Computed values

Crystal	System	Functional	Remark	Result
OH-terminated α-cristobalite SiO2(101) with 4.9 single Si-OH groups per nm²	band of the bend of CH bonded to two C and Ru (mixed with the C-C stretch of CH bonded to two C and Ru; the 3rd highest in wavenumber of 5 such; 2 modes per cell) at the reacting site after the step O-H* + Ru(EtCp)(dmpd) → O-Ru(EtCp)* + Hdmpd (dmpd = 2,4-dimethylpentadienyl), 1.6 nm² per periodic cell	rev-vdW-DF2	such values missed their lab check in r2SCAN+rVV10; the product may have lower forms	harmonic vibrational frequency (intensity-weighted average) 1184 cm-1
Si(100)-(2×1):H with one H bonded to each Si of every dimer	band of the C-C stretch of CH3 bonded to C (mixed with the wag of CH2 bonded to C and Si; one mode per cell) at the reacting site after the step Si-H* + Si(nPr)Cl3 → Si-Si(nPr)Cl2* + HCl, 1.2 nm² per periodic cell	PBEsol	the product may have lower forms	ν̃_harm 1029 cm-1
4H-carborundum	vacancy–H complex (v(Si)–H(i)), 4H polytype, charge -3, Cs symmetry, local vibrational mode: the highest of 3 found about its light atoms, mainly a stretch of C-H	r2SCAN	further local modes may be missing	ν_harm 2933 cm-1; harmonic vibrational frequency of the deuterated defect (H → D) 2151 cm-1; harmonic LVM frequency ω with ¹³C instead of ¹²C at one C neighbor 1.10 Å from the defect H atom 2925 cm-1
hydroxylated monoclinic HfO2(-111), with 2.3 terminal OH and 2.3 bridging OH per nm²	band of the Hf-Cl stretch of Cl bonded to Hf (mixed with the skeletal bend at Hf bonded to seven O; 2 modes per cell) at the reacting site after the step O-HfCl3* + H2O → O-HfCl2(OH)* + HCl (earlier: HfCl4 binds at O-H and loses Cl as HCl), 1.3 nm² cell	PBEsol	such values missed their lab check in r2SCAN+rVV10; the product may have lower forms; less sure, as it couples to atoms that were held	harmonic vibrational frequency (intensity-weighted average) 352 cm-1
β-Si3N4(0001) surface terminated with 6.0 NH2 and 6.0 NH per nm²	band of the N-H stretch of weakly hydrogen-bonded NH bonded to two Si (one mode per cell) at the reacting site after the step N-H* + MoF6 → N-MoF5* + HF, 1.5 nm² per periodic cell	PBEsol	such values missed their lab check in r2SCAN+rVV10; the product may have lower forms	ν̃_harm 3336 cm-1
OH-terminated α-Al2O3(0001) with 15.3 bridging OH nm⁻²	band of the Al-O stretch of OH bonded to two Al (mixed with the motion of the slab's own bonds; one mode per cell) at the reacting site after the step O-H* + SiCl4 → O-SiCl3* + HCl, 1.4 nm² per periodic cell	r²SCAN+rVV10	such values missed their lab check in r2SCAN+rVV10; the product may have lower forms; less sure, as it couples to atoms that were held	ν̃_harm 682 cm-1